Calculated properties

When In₂Rh₄VNb₃ (Amm2, No. 38) is calculated with HSE06, the energy of mixing from V2Rh2In and Nb2Rh2In in the I4/mmm structure is 18.12 meV/atom.